Computed values

When tetragonal BaLa₂Cu [No. 99] is calculated with HSE06, the bulk modulus is 22 GPa. When rhombohedral InNiF₆ [No. 148] (ε_[0001] = +3%, uniaxial) is calculated with PBEsol, the magnetic moment is 0.12 μB per atom. When Al0.25Ga0.75N (alloy) is measured, the optical gap is 4.2 eV (film, nanostructure, 10 K, approximate absorption edge, waveguide layer in GaN quantum dot heterostructure, photoluminescence excitation). We ran r²SCAN on cubic AlGa₃N₄ [No. 221] and found that its computed band gap is 1.43 eV. When MoP [P-6m2] (+3.6% shear strain between [11-20] and [0001]) is calculated with optB88-vdW, the density of states within about 0.2 eV of the Fermi level is 0.413 states/eV per atom, the mean Fermi velocity is 5.882 10⁵ m/s, the energy relative to the unstrained cell is 9.185 meV/atom and the shear stress is 5.542 GPa. We ran rev-vdW-DF2 on α-mercury sulfide ((0001)-plane biaxial strain: +3%, cell clamped out of plane) and found that its lowest optical phonon at the zone centre (negative if imaginary) is 36.47 cm⁻¹. We ran MACE-MPA-0 (machine-learned potential) on Mg2ScPd [F-43m] and found that its shear modulus (Hill average) is 23.30 GPa, its Young's modulus (Hill average) is 62.26 GPa, its elastic constant C11 is 77.67 GPa, its elastic constant C12 is 56.28 GPa, its elastic constant C44 is 38.95 GPa and its Poisson's ratio (Hill average) is 0.336. We ran r²SCAN on Pb3ZnSTe3 [Amm2] (remark: without LO-TO splitting) and found that its highest zone-center phonon is 211 cm⁻¹. We ran HSE06 on monoclinic Sc₂InGa₂N₅ [No. 12] and found that its computed smallest direct gap is 3.310 eV.